Simulation summary

Calculations on perovskite BaTiO3 with 1 In for Ti and 1 Ta for Ti in 8 formula units (lowest arrangement found, stress-free, space group Cm, pseudocubic axes a ≤ b ≤ c, single domain at 0 K and fixed strain) with LDA (remark: the same calculation in r2SCAN+rVV10 missed its lab check; seems to include a switch that may be irreversible; the cell is polar, so this may be a frozen ferroelectric's response) yield a permittivity between fields of ±1 MV/cm (along b) of 176, a polarization induced by 1 MV/cm (along b, in the stiffer sense) of 5.28 μC/cm², an energy density stored at 1 MV/cm (along b, in the stiffer sense) of 2.47 J/cm³, a polarization induced by 1 MV/cm (along b, in the softer sense) of 25.78 μC/cm² and an energy density stored at 1 MV/cm (along b, in the softer sense) of 2.95 J/cm³. Calculations on a coherent, periodic multilayer of rock-salt-type SrO and BaO with layers parallel to (111) (2 and 2 cation planes in turn, stress-free, space group R-3m, pseudocubic axes a ≤ b ≤ c, single domain at 0 K and fixed strain) with LDA (remark: not checked against measurements) yield a permittivity between fields of ±1 MV/cm (normal to the layers) of 33.1, a polarization induced by 1 MV/cm (normal to the layers) of 2.84 μC/cm² and an energy density stored at 1 MV/cm (normal to the layers) of 1.41 J/cm³. With PBEsol, we obtain for perovskite SrZrO3 with 2 Er for Zr and 1 O vacancy in 8 formula units (lowest arrangement found, stress-free, space group Pm, pseudocubic axes a ≤ b ≤ c, single domain at 0 K and fixed strain) (remark: not checked against measurements; the cell is polar, so this may be a frozen ferroelectric's response) a permittivity between fields of ±1 MV/cm (along a) of 40.2, a polarization induced by 1 MV/cm (along a) of 3.47 μC/cm² and an energy density stored at 1 MV/cm (along a) of 1.74 J/cm³. Calculations on a coherent, periodic multilayer of rock-salt-type MgO and ZnO with layers parallel to (001) (1 and 1 cation planes in turn, stress-free, space group P4/mmm, pseudocubic axes a ≤ b, single domain at 0 K and fixed strain) with PBEsol (remark: not checked against measurements; r2SCAN+rVV10 misses the rise in permittivity seen in real (Be,Mg)O films) yield a permittivity between fields of ±1 MV/cm (normal to the layers) of 15.9, a polarization induced by 1 MV/cm (normal to the layers) of 1.32 μC/cm² and an energy density stored at 1 MV/cm (normal to the layers) of 0.66 J/cm³. Calculations on V/N co-substituted rutile TiO2 (1 Ti-site V and 1 O-site N per 16 f.u.) (lowest arrangement found, stress-free, space group Cm, the ideal rutile cell's axes a ≤ b, single domain at 0 K and fixed strain) with r2SCAN+rVV10 with PBEsol's Born charges and ε∞ (remark: this method missed its lab check; the cell is polar, so this may be a frozen ferroelectric's response; undoped rutile TiO2 comes out much too soft) yield a permittivity between fields of ±1 MV/cm (along c) of 249, a polarization induced by 1 MV/cm (along c, in the stiffer sense) of 18.51 μC/cm², an energy density stored at 1 MV/cm (along c, in the stiffer sense) of 8.08 J/cm³, a polarization induced by 1 MV/cm (along c, in the softer sense) of 25.40 μC/cm² and an energy density stored at 1 MV/cm (along c, in the softer sense) of 11.27 J/cm³. With PBEsol, we obtain for the 8-formula-unit perovskite SrTiO3 cell containing 1 Bi and 1 Na in place of Sr atoms (lowest arrangement found, stress-free, space group P1, pseudocubic axes a ≤ b ≤ c, single domain at 0 K and fixed strain) (remark: the same calculation in r2SCAN+rVV10 missed its lab check; functionals give different space groups; seems to include a switch that may be irreversible; the cell is polar, so this may be a frozen ferroelectric's response; omits the quantum motion that keeps real SrTiO3 non-polar) a permittivity between fields of ±1 MV/cm (along b) of 294, a polarization induced by 1 MV/cm (along b, in the stiffer sense) of 9.74 μC/cm², an energy density stored at 1 MV/cm (along b, in the stiffer sense) of 4.48 J/cm³, a polarization induced by 1 MV/cm (along b, in the softer sense) of 42.18 μC/cm² and an energy density stored at 1 MV/cm (along b, in the softer sense) of 5.08 J/cm³. With LDA, we obtain for (V, Li) co-doped rutile TiO2 with 3 V and 1 Li on Ti sites in 16 formula units (lowest arrangement found, stress-free, space group Cm, the ideal rutile cell's axes a ≤ b, single domain at 0 K and fixed strain) (remark: the same calculation in r2SCAN+rVV10 missed its lab check; functionals disagree on whether it's polar; the cell is polar, so this may be a frozen ferroelectric's response; undoped rutile TiO2 comes out much too soft) a permittivity between fields of ±1 MV/cm (along c) of 153, a polarization induced by 1 MV/cm (along c, in the stiffer sense) of 11.34 μC/cm², an energy density stored at 1 MV/cm (along c, in the stiffer sense) of 5.31 J/cm³, a polarization induced by 1 MV/cm (along c, in the softer sense) of 15.54 μC/cm² and an energy density stored at 1 MV/cm (along c, in the softer sense) of 7.93 J/cm³. With LDA, we obtain for halite-structure MgO with 2 B at Mg sites plus 1 Mg vacancy, 16 formula units per cell (lowest arrangement found, stress-free, space group Fmm2, pseudocubic axes a ≤ b ≤ c, single domain at 0 K and fixed strain) (remark: not checked against measurements; r2SCAN+rVV10 misses the rise in permittivity seen in real (Be,Mg)O films) a permittivity between fields of ±1 MV/cm (along c) of 11.2, a polarization induced by 1 MV/cm (along c) of 0.90 μC/cm² and an energy density stored at 1 MV/cm (along c) of 0.45 J/cm³.